Calculated properties

monoclinic Bi<sub>4</sub>HgS<sub>7</sub> (space group Cm, no. 8) was studied in r²SCAN+rVV10, where its occupied S 3p band centre relative to the VBM equals -2.39 eV.

Within r²SCAN+rVV10, tetragonal Cs<sub>3</sub>SbBr<sub>6</sub> (space group P4<sub>2</sub>/m, no. 84) is found to have an occupied Br 4p band centre relative to the VBM of -1.73 eV.

monoclinic K<sub>2</sub>SbCl<sub>5</sub> (space group P2<sub>1</sub>/c, no. 14) was studied in r²SCAN+rVV10, where its occupied Cl 3p band centre relative to the VBM equals -1.82 eV.

CsRbHfTe3 (space group C2/c) was studied in r²SCAN+rVV10, where its occupied Te 5s band centre relative to the VBM equals -10.31 eV, its per-atom electron population of the occupied Te(5p) states equals 4.8 and its occupied Te 5p band centre relative to the VBM equals -1.80 eV.

Within r²SCAN+rVV10, tetragonal Cs<sub>2</sub>SnI<sub>4</sub> (space group I4/mmm, no. 139) is found to have an occupied I 5p band centre relative to the VBM of -2.62 eV.

monoclinic Ba<sub>2</sub>USbSe<sub>6</sub> (space group P2<sub>1</sub>/c, no. 14) was studied in r²SCAN+rVV10, where its occupied Sb 5s band centre relative to the VBM equals -8.55 eV, its per-atom electron population of the occupied Sb(5p) states equals 2.4, its per-atom electron population of the occupied Se(4p) states equals 4.7 and its occupied Se 4p band centre relative to the VBM equals -2.11 eV.

CsBiCdTe3 (space group Cmcm) was studied in r²SCAN+rVV10, where its occupied Cd 4d band centre relative to the VBM equals -8.18 eV, its per-atom electron population of the occupied Te(5s) states equals 1.9, its occupied Te 5s band centre relative to the VBM equals -10.13 eV, its per-atom electron population of the occupied Te(5p) states equals 4.8 and its occupied Te 5p band centre relative to the VBM equals -1.50 eV.

Within r²SCAN+rVV10, orthorhombic LiBaNpTe<sub>3</sub> (space group Cmcm, no. 63) is found to have an occupied Te 5s band centre relative to the VBM of -10.56 eV, a per-atom electron population of the occupied Te(5p) states of 4.9 and an occupied Te 5p band centre relative to the VBM of -2.20 eV.

Within r²SCAN+rVV10, tetragonal Ga<sub>4</sub>GeSb<sub>2</sub>Te (space group I-42m, no. 121) is found to have an occupied Te 5s band centre relative to the VBM of -12.01 eV, a per-atom electron population of the occupied Te(5p) states of 4.1 and an occupied Te 5p band centre relative to the VBM of -3.49 eV.

Within r²SCAN+rVV10, cubic K<sub>2</sub>SnCl<sub>6</sub> is found to have an occupied Cl 3p band centre relative to the VBM of -1.36 eV.

Within r²SCAN+rVV10, monoclinic Rb<sub>3</sub>GdI<sub>6</sub> (space group C2, no. 5) is found to have an occupied I 5p band centre relative to the VBM of -0.80 eV.

Within r²SCAN+rVV10, Rb2AsBr5 (space group I4mm, no. 107) is found to have an occupied Br 4p band centre relative to the VBM of -1.63 eV.

cubic Cs<sub>2</sub>AgCeBr<sub>6</sub> (space group Fm-3m, no. 225) was studied in r²SCAN+U, where its occupied Ce 4f band centre relative to the VBM equals -0.15 eV, its per-atom electron population of the occupied Br(4p) states equals 5.5 and its occupied Br 4p band centre relative to the VBM equals -2.48 eV.

Within r²SCAN+rVV10, monoclinic RbLiSnCl<sub>4</sub> (space group P2<sub>1</sub>/m, no. 11) is found to have an occupied Cl 3p band centre relative to the VBM of -2.05 eV.

Within r²SCAN+rVV10, monoclinic Tl<sub>3</sub>BiSb<sub>2</sub>Te<sub>6</sub> (space group C2/m, no. 12) is found to have an occupied Te 5p band centre relative to the VBM of -2.62 eV.

triclinic K<sub>2</sub>Sb<sub>2</sub>Se<sub>5</sub> (space group P-1, no. 2) was studied in r²SCAN+rVV10, where its occupied Se 4p band centre relative to the VBM equals -2.54 eV.

tetragonal Cs<sub>2</sub>HfI<sub>5</sub>Cl (space group I4mm, no. 107) was studied in r²SCAN+rVV10, where its occupied Cl 3p band centre relative to the VBM equals -3.03 eV.

Within r²SCAN+rVV10, monoclinic NaInTeSe (space group Cc, no. 9) is found to have an occupied Te 5p band centre relative to the VBM of -1.42 eV, a per-atom electron population of the occupied Se(4p) states of 4.8 and an occupied Se 4p band centre relative to the VBM of -1.84 eV.

Within r²SCAN+rVV10, orthorhombic KCuPaTe<sub>3</sub> (space group Cmcm, no. 63) is found to have an occupied Pa 5f band centre relative to the VBM of -0.74 eV, a per-atom electron population of the occupied Te(5s) states of 1.7, an occupied Te 5s band centre relative to the VBM of -11.20 eV, a per-atom electron population of the occupied Te(5p) states of 4.5 and an occupied Te 5p band centre relative to the VBM of -2.80 eV.

BaGa4Se7 (space group Pmn21) was studied in r²SCAN+rVV10, where its occupied Se 4p band centre relative to the VBM equals -2.22 eV.

Within DFT-r2SCAN, orthorhombic KCuThS<sub>3</sub> (space group Cmcm, no. 63) is found to have an occupied Th 5f band centre relative to the VBM of -1.53 eV, a per-atom electron population of the occupied S(3p) states of 4.7 and an occupied S 3p band centre relative to the VBM of -2.42 eV.

Within r²SCAN+U+rVV10, PuTiBr6 (space group C2/m) is found to have an occupied Br 4p band centre relative to the VBM of -2.94 eV.

Within r²SCAN+rVV10, tetragonal AgIn<sub>5</sub>S<sub>8</sub> (space group P-42m, no. 111) is found to have an occupied S 3p band centre relative to the VBM of -2.83 eV.

rhombohedral CaGa<sub>2</sub>As<sub>2</sub> (space group R-3m, no. 166) was studied in DFT-r2SCAN, where its occupied As 4p band centre relative to the VBM equals -3.72 eV.

cubic CuCo<sub>4</sub>AlSe<sub>8</sub> (space group F-43m, no. 216) was studied in DFT-r2SCAN, where its occupied Se 4p band centre relative to the VBM equals -3.65 eV.

orthorhombic BaLaAgTe<sub>3</sub> (space group Cmcm, no. 63) was studied in r²SCAN+rVV10, where its occupied La 4f band centre relative to the VBM equals -1.06 eV, its per-atom electron population of the occupied Te(5s) states equals 1.8, its occupied Te 5s band centre relative to the VBM equals -10.34 eV, its per-atom electron population of the occupied Te(5p) states equals 4.9 and its occupied Te 5p band centre relative to the VBM equals -1.86 eV.

Within DFT-r2SCAN, RbCoScS3 (space group P21/m) is found to have an occupied S 3p band centre relative to the VBM of -2.72 eV.

Within r²SCAN+rVV10, monoclinic Rb<sub>2</sub>ZrTe<sub>3</sub> (space group P2<sub>1</sub>/c, no. 14) is found to have an occupied Te 5p band centre relative to the VBM of -1.66 eV.

Within DFT-r2SCAN, orthorhombic Cu<sub>5</sub>PS<sub>4</sub>Cl<sub>2</sub> (space group Amm2, no. 38) is found to have an occupied Cl 3p band centre relative to the VBM of -4.05 eV.

Within r²SCAN+rVV10, monoclinic BaAsS<sub>3</sub> (space group P2<sub>1</sub>/c, no. 14) is found to have an occupied S 3p band centre relative to the VBM of -1.71 eV.

Within r²SCAN+rVV10, monoclinic Cs<sub>3</sub>Sc<sub>2</sub>CrSe<sub>6</sub> (space group C2/m, no. 12) is found to have an occupied Se 4p band centre relative to the VBM of -2.01 eV.

Within r²SCAN+rVV10, Sr2Ag2USe5 (space group C2/m, no. 12) is found to have an occupied Se 4p band centre relative to the VBM of -2.81 eV.